Task: estimate the r2SCAN result for an O vacancy in the near-interface region of SiO2 on polar-face 4H-SiC (3.5 Å into the amorphous SiO2 from interface 1, the Si face, (0001), of 4H-SiC against SiO2, total charge 0, reaction: Si-Si + H2 → Si-H + H-Si) (remark: one path at one site in one model; only H's modes are counted; not checked against measurements).
Answer: zero-point energy of the transition state minus that of the reactant state, with hydrogen 0.035 eV, forward-barrier shift from zero-point motion with deuterium 0.024 eV, zero-point vibrational energy correction to the reverse activation barrier, ordinary hydrogen (¹H) -0.106 eV, ΔZPE of the reverse barrier with deuterium -0.075 eV, ΔE_ZPE (reaction, H) 0.141 eV and reaction-energy shift from zero-point motion for ²H 0.099 eV

Q: What does r2SCAN give for a Si dangling bond (backed by three Si, a centre of the Pb family) near the interface of SiO2 on Si0.75Ge0.25(110) strained to Si (0.9 Å into the Si0.75Ge0.25 from interface 1, total charge +1, reaction: Si-H + H on an anion → bare Si + H2) (remark: one path at one site in one model; only H's modes are counted; the same calculation in HSE06 missed its lab check)?
A: The zero-point energy of the transition state minus that of the reactant state, with hydrogen is -0.153 eV, the forward-barrier shift from zero-point motion with deuterium is -0.108 eV, the zero-point vibrational energy correction to the reverse activation barrier, ordinary hydrogen (¹H) is 0.011 eV, the ΔZPE of the reverse barrier with deuterium is 0.008 eV, the ΔE_ZPE (reaction, H) is -0.164 eV and the reaction-energy shift from zero-point motion for ²H is -0.116 eV.